Simulation summary

## Fe4SnGe7 [Amm2], -1% biaxial strain in the (100) plane
DFT (LDA) results
magnetization M: 0.40 μB/atom

## VSnS₄ [P3m1], (0001) biaxial strain, ε_∥ = -2.25%, ε_⊥ = 0
DFT (LDA) results
magnetization M: 0.17 μB/atom

## SrLuFe4O7 [Cc]
DFT (r2SCAN) results
magnetization M: 0.08 μB/atom

## Co3Ag [Pmmm], +3% biaxial strain in the (001) plane, other dimensions held
DFT (r2SCAN) results
magnetization M: 1.45 μB/atom

## InVP₂Cl₂ [Pm], -1% (100) biaxial strain
rev-vdW-DF2 results
magnetization M: 0.33 μB/atom

## La₂Cu₉Mn₃As₇ [Pm]
DFT-PBE results
magnetization M: 0.22 μB/atom

## VNbO4 [Cmmm], spins alternating (001) planes
DFT (r2SCAN) results
magnetization M: 0.00 μB/atom

## Ta₂RhCoAl₄ [R3̄m], under 12 GPa
DFT-PBE results
magnetization M: 0.49 μB/atom

## Mn3Pt [P-4m2], -1.5% biaxial strain in the (001) plane
DFT-PBEsol results
magnetization M: 0.00 μB/atom

## TiRuO₄ [P2₁/c], [001]–[010] shear strain: +1.12%
DFT-PBEsol results
magnetization M: 0.07 μB/atom

## TlCr₂CoO₆ [C2/m]
DFT (r2SCAN) results
magnetization M: 0.00 μB/atom

## Sr₂La₂V₄O₁₁ [P1]
DFT (r2SCAN) results
magnetization M: 0.00 μB/atom